Simulation summary

LAK gives trigonal InScYN3 (No. 164) (P-3m1 order with 33% unlike pairs) (remark: doubtful: it includes the strain energy of another functional's geometry) a formation energy of -1.28 eV/atom.

GGA-PBE gives trigonal SnSi5C6 (No. 156) a lattice parameter along the a axis of 3.176 Å, a c lattice constant of 15.68 Å, a density ρ of 4.015 g cm⁻³ and a mean distance to the closest neighbouring atom of 1.907 Å.

GGA-PBE gives cubic platinum diphosphide (PtP2) (No. 205) (on the lattice of PtAs2) an incompressibility of 67 GPa.

GGA-PBEsol predicts that Ti4Cr3N7 (C2/m) has a net spin moment of 0.41 μB per atom.